Simulation summary

cubic S4 Sn1 Tl4 (P-43m) | PET-MAD-S 1.6 (machine-learned potential) | formation energy per atom: -0.44 eV/atom
Mg3Zn5O8 (Amm2) | vdW-DF2 | formation energy per atom: -2.23 eV/atom
antifluorite diiridium phosphide | PET-OMat-S (machine-learned potential) | formation energy per atom: -0.41 eV/atom
Rh4SiAs (R-3m) | PET-OMat-S (machine-learned potential) | formation energy per atom: -0.57 eV/atom
monoclinic As1 In5 N2 Sb2 (C2) | PET-MAD-S 1.6 (machine-learned potential) | formation energy per atom: -0.05 eV/atom
trigonal Re1 S2 Se2 Ti1 (P3m1) | DFT-PBE (remark: doubtful: it includes the strain energy of another functional's geometry) | formation energy per atom: -0.65 eV/atom
HoFe4Ge2 (P42/mnm) | DFT-PBE | formation energy per atom: -0.30 eV/atom
Pb2HfTiO6 (Pmm2) | DFT-r2SCAN (remark: doubtful: it includes the strain energy of another functional's geometry) | formation energy per atom: -2.73 eV/atom
MoReSe4 (P-6m2) | DFT-r2SCAN (remark: doubtful: it includes the strain energy of another functional's geometry) | formation energy per atom: -0.42 eV/atom
SnGeS2 (P4/mmm) | DFT (LDA) | formation energy per atom: -0.41 eV/atom
orthorhombic Au3 Cu1 Ni2 Sn2 (Amm2) | PET-OMat-S (machine-learned potential) | formation energy per atom: -0.01 eV/atom
orthorhombic Ge2 Hf1 O8 Si1 (Cmmm) | WC (remark: doubtful: it includes the strain energy of another functional's geometry) | formation energy per atom: -2.33 eV/atom
hexagonal ordered W0.75Mo0.25S2 (P-6m2) | r2SCAN+rVV10 | formation energy per atom: -1.01 eV/atom
orthorhombic Ba1 Br5 Cl1 Cs2 Sn1 (Amm2) | PBE+D3 | formation energy per atom: -2.12 eV/atom
trigonal Al1 Ga3 In2 Sb6 (P3m1) | PET-MAD-S 1.6 (machine-learned potential) | formation energy per atom: -0.22 eV/atom
hexagonal ordered Mg0.75Zn0.25O (P-6m2) | DFT (LDA) | formation energy per atom: -2.72 eV/atom
Ga3P2As (Imm2) | PBE+D3 (remark: doubtful: it includes the strain energy of another functional's geometry) | formation energy per atom: -0.40 eV/atom
rhombohedral Bi1 Sb1 Se1 Te2 (R3m) | PBE+D3(BJ) | formation energy per atom: -0.24 eV/atom
rhombohedral ordered Ta0.5Nb0.5Si (R-3m) | DFT-PBEsol | formation energy per atom: -0.17 eV/atom
NaLiAu2Se2 (P4mm) | MS2 (remark: doubtful: it includes the strain energy of another functional's geometry) | formation energy per atom: -0.44 eV/atom
orthorhombic Ba2 O9 Sn1 Sr1 Ti2 (Cmmm) | DFT-PBE | formation energy per atom: -2.77 eV/atom
monoclinic Pb7 Se1 Te6 (C2/m) | DFT-r2SCAN (remark: doubtful: it includes the strain energy of another functional's geometry) | formation energy per atom: -0.53 eV/atom
tetragonal ordered HgS0.5Se0.5 (P-4m2) | r2SCAN+D3(BJ)-ATM | formation energy per atom: -0.25 eV/atom
tetragonal ordered Zr0.5Hf0.5O2 (P-4m2) | DFT-PBE | formation energy per atom: -3.45 eV/atom